Simulation summary

Task: estimate the HSE06 result for the $\mathrm{Sr_{Al}}$ defect in ordered AlSb$_{0.5}$As$_{0.5}$ (P-4m2, #115) (chemically ordered alloy).
Answer: distance from the Sr atom to its nearest neighbour, As (charge +1) 2.95 Å, displacement of the Sr atom from the lattice site (charge +1) 0.65 Å, distance from the Sr atom to its nearest neighbour, As (charge 0) 2.86 Å, displacement of the Sr atom from the lattice site (charge 0) 0.88 Å, distance from the Sr atom to its nearest neighbour, As (charge -1) 2.89 Å and displacement of the Sr atom from the lattice site (charge -1) 0.65 Å